Calculations on the (111) vacancy-ordered double perovskite K2TiCl6 surface (11.2 Å thick film) with DFT (r2SCAN) yield an ionization energy of 7.11 eV.

Calculations on the (100) Mg2C3 surface (C2/m, No. 12) (4.7 Å thick film) with mBEEF yield an ionization energy of 4.50 eV.

Calculations on a two-dimensional (2D) nanosheet of ZnRe2O8 (P-3m1, No. 164) (2-layer slab) with HSE06+D3(BJ) yield an ionization energy of 10.00 eV.

Calculations on the (100) surface of Gd2Te3 (Pnma) (17.9 Å film) with HISS yield an ionization energy of 5.45 eV.

Calculations on the (110) Cu2CdGeSe4 surface (Pmn21, No. 31) (10.4 Å thick film) with r2SCAN+rVV10 yield an ionization energy of 5.00 eV.

With DFT (LDA), we obtain for the (100) surface of Li2SrAsH (Cmcm) (6.3 Å film) an ionization energy of 4.13 eV.

Calculations on the (100) MgPb2SSe2 surface (Imm2, No. 44) (4.1 Å thick film) with DFT (PBEsol) yield an ionization energy of 4.81 eV.

Calculations on the (11-20) SrAg2SeTe surface (P3m1, No. 156) (6.8 Å thick film) with MS0 yield an ionization energy of 4.37 eV.

With hybrid DFT (HSE06), we obtain for a (100)-cut slab of Rb2NbO3F (about 10 Å thick, with sodium in place of the outermost rubidium) an ionization energy of 5.73 eV.

Calculations on a two-dimensional (2D) nanosheet of USeO5 (P21/m, No. 11) (2-layer slab) with HISS yield an ionization energy of 8.68 eV.

With PBEsol+D3(BJ), we obtain for neutral Se on the Sn site (next to 5 S and 1 Se) in a sheet of Sn3S4Se2 (supercell size: 27 atoms) an ionization energy of 6.23 eV.

Calculations on the (10-10) surface of NaICl2 (P63/mmc) (11.4 Å film) with DFT (LDA) yield an ionization energy of 6.20 eV.